First-principles data

Within DFT-r2SCAN, Cd3Ba4Na in Pmmm is found to have an electron-phonon resistivity at 300 K of 55 μΩ-cm.

Ti4GeSi7 in I212121 was studied in DFT-r2SCAN, where its electron-phonon resistivity at 300 K equals 14 μΩ-cm.

Within DFT-PBEsol, CoLu2Ge6 in C2/m is found to have an electron-phonon resistivity at 300 K of 58 μΩ-cm.

Hf4C3N in R-3m was studied in DFT-r2SCAN, where its electron-phonon resistivity at 300 K equals 13 μΩ-cm.

Within DFT-r2SCAN, Zr6ScN8 in Fm-3m is found to have an electron-phonon resistivity at 300 K of 18 μΩ-cm.

Hf4MgN5 in I4/m was studied in DFT-r2SCAN, where its electron-phonon resistivity at 300 K equals 17 μΩ-cm.

TiSc2N3 in P-3m1 was studied in DFT-PBEsol, where its electron-phonon resistivity at 300 K equals 19 μΩ-cm.

Al2Ag4Y in I4/mmm was studied in DFT-r2SCAN, where its electron-phonon resistivity at 300 K equals 19 μΩ-cm.

Measurements on InTi2C (P63/mmc) find a resistivity of 20 μΩ cm (300 K). InTi2C MAX phase was studied in DFT-r2SCAN, where its electron-phonon resistivity at 300 K equals 12 μΩ-cm.

Cu3SrAs2 in C2/m was studied in DFT-r2SCAN, where its electron-phonon resistivity at 300 K equals 46 μΩ-cm.

Nb2Se in C2/m was studied in DFT-r2SCAN, where its electron-phonon resistivity at 300 K equals 110 μΩ-cm.

Within DFT-PBEsol, Th3Cs2Te6 in C2/m is found to have an electron-phonon resistivity at 300 K of 258 μΩ-cm.

Within DFT-r2SCAN, Ga3Rh2Ni in P4/mmm is found to have an electron-phonon resistivity at 300 K of 22 μΩ-cm.

Y2LaGe4 in Immm was studied in DFT-PBEsol, where its electron-phonon resistivity at 300 K equals 41 μΩ-cm.

Within DFT-PBEsol, Mo7V in P4/mmm is found to have an electron-phonon resistivity at 300 K of 6 μΩ-cm.

Within DFT-r2SCAN, Al2Mo3Si4 in C222 is found to have an electron-phonon resistivity at 300 K of 59 μΩ-cm.

Within DFT-r2SCAN, CuAs in P63/mmc is found to have an electron-phonon resistivity at 300 K of 17 μΩ-cm.

Pd5Se2 in C2/c was studied in DFT-r2SCAN, where its electron-phonon resistivity at 300 K equals 107 μΩ-cm.

Sn2Mg5Sr in Immm was studied in DFT-r2SCAN, where its electron-phonon resistivity at 300 K equals 54 μΩ-cm.

In2Sr in P63/mmc was studied in DFT-r2SCAN, where its electron-phonon resistivity at 300 K equals 43 μΩ-cm.

BiLa4Se3 in Pmmm was studied in DFT-r2SCAN, where its electron-phonon resistivity at 300 K equals 36 μΩ-cm.

Within DFT-r2SCAN, Pt2RhGe in Fmmm is found to have an electron-phonon resistivity at 300 K of 59 μΩ-cm.

Al3PdNb2 in P63/mmc was studied in DFT-PBEsol, where its electron-phonon resistivity at 300 K equals 16 μΩ-cm.

Within DFT-r2SCAN, Sc3CO2 in Immm is found to have an electron-phonon resistivity at 300 K of 13 μΩ-cm.